Simulation summary

[HSE06] ZnCdSbN3 (space group Cm) (remark: doubtful: the result may have an error that comes from the set-up or the analysis): energy at which optical absorption first reaches 10 per micrometre = 2.278 eV